First-principles data

[GGA-PBE] Ti2HfCN2 (Immm), at 8 GPa: longest Ti–neighbour distance in the first coordination sphere = 2.195 angstrom, ΔV/V0 = -2.891 %
[GGA-PBEsol] orthorhombic TiNbMo2 (Imm2), +2.4% biaxial strain in the (001) plane: longest Ti–neighbour distance in the first coordination sphere = 3.232 angstrom, lattice strain Δd/d0 of the (001) planes = -2.755 %
[GGA-PBEsol] monoclinic TiTaSi4 (C2/m), -0.5% biaxial strain in the (001) plane: longest Ti–neighbour distance in the first coordination sphere = 2.812 angstrom, lattice strain Δd/d0 of the (001) planes = 0.396 %
[r²SCAN] orthorhombic Ti3Al5 (Pmmm), -1.5% biaxial strain in the (001) plane: longest Ti–neighbour distance in the first coordination sphere = 2.933 angstrom, lattice strain Δd/d0 of the (001) planes = 1.012 %
[GGA-PBE] BaTiO3 (Amm2), +2.4% biaxial strain in the (100) plane: longest Ti–neighbour distance in the first coordination sphere = 1.983 angstrom, lattice strain Δd/d0 of the (100) planes = -1.649 %
[r²SCAN] orthorhombic Ti3VSi8 (Amm2): longest Ti–neighbour distance in the first coordination sphere = 2.804 angstrom
[r²SCAN] Ta5TiC6 (C2/m), +1.5% biaxial strain in the (001) plane: longest Ti–neighbour distance in the first coordination sphere = 2.231 angstrom, lattice strain Δd/d0 of the (001) planes = -0.954 %
[LDA] B27 titanium monosilicide, -1% uniaxial strain along [100]: longest Ti–neighbour distance in the first coordination sphere = 2.712 angstrom, mean strain normal to the load axis = 0.272 %
[GGA-PBEsol] SrTiO3 (Imma), -1.5% uniaxial strain along [100]: longest Ti–neighbour distance in the first coordination sphere = 1.960 angstrom, mean strain normal to the load axis = 0.360 %
[GGA-PBEsol] monoclinic ordered Hf0.25Ti0.75O2 (Cm), -1.2% biaxial strain in the (001) plane: longest Ti–neighbour distance in the first coordination sphere = 2.122 angstrom, lattice strain Δd/d0 of the (001) planes = 0.927 %
[PBE+D3(BJ)] monoclinic Ti2Sn2S5Te3 (Pm), -2.4% biaxial strain in the (001) plane: longest Ti–neighbour distance in the first coordination sphere = 2.475 angstrom, lattice strain Δd/d0 of the (001) planes = 1.865 %
[GGA-PBE] orthorhombic ordered TiSe0.5S0.5 (Imm2), +1.5% biaxial strain in the (100) plane: longest Ti–neighbour distance in the first coordination sphere = 2.598 angstrom, lattice strain Δd/d0 of the (100) planes = -1.056 %
[PBE+D3(BJ)] monoclinic TiPtS4 (P2/m), at 4.5 GPa: longest Ti–neighbour distance in the first coordination sphere = 2.417 angstrom, ΔV/V0 = -7.923 %
[GGA-PBE] monoclinic MgLa2TiO6 (P21/c), -3% biaxial strain in the (001) plane: longest Ti–neighbour distance in the first coordination sphere = 2.006 angstrom, lattice strain Δd/d0 of the (001) planes = 2.669 %
[GGA-PBEsol] TiTaCo2Si2 (Pmn21), +1.5% uniaxial strain along [001]: longest Ti–neighbour distance in the first coordination sphere = 2.868 angstrom, mean strain normal to the load axis = -0.447 %
[GGA-PBEsol] TiVO4 (Pc), -0.75% uniaxial strain along [010]: longest Ti–neighbour distance in the first coordination sphere = 2.116 angstrom, mean strain normal to the load axis = 0.298 %
[GGA-PBEsol] Ti2VCN2 (C2/m), -0.5% biaxial strain in the (100) plane: longest Ti–neighbour distance in the first coordination sphere = 2.112 angstrom, lattice strain Δd/d0 of the (100) planes = 0.328 %
[GGA-PBE] HfTi2VS8 (Pmmm): longest Ti–neighbour distance in the first coordination sphere = 2.603 angstrom
[GGA-PBE] orthorhombic ordered TiSi0.5Ge0.5 (Pmmm): longest Ti–neighbour distance in the first coordination sphere = 2.921 angstrom
[r²SCAN] orthorhombic lanthanum dititanate (Cmc21): longest Ti–neighbour distance in the first coordination sphere = 2.271 angstrom
[GGA-PBE] orthorhombic Ti3Sn, -1% biaxial strain in the (010) plane: longest Ti–neighbour distance in the first coordination sphere = 3.084 angstrom, lattice strain Δd/d0 of the (010) planes = 0.945 %
[r²SCAN] orthorhombic TiNbGe2 (Cmmm), at 7.5 GPa: longest Ti–neighbour distance in the first coordination sphere = 2.560 angstrom, ΔV/V0 = -4.829 %
[GGA-PBEsol] orthorhombic ordered Hf0.25Ti0.75 (Imm2), +2.4% uniaxial strain along [100]: longest Ti–neighbour distance in the first coordination sphere = 3.063 angstrom, mean strain normal to the load axis = -0.899 %
[GGA-PBEsol] B27-titanium monoboride, -1% biaxial strain in the (001) plane: longest Ti–neighbour distance in the first coordination sphere = 2.534 angstrom, lattice strain Δd/d0 of the (001) planes = 0.410 %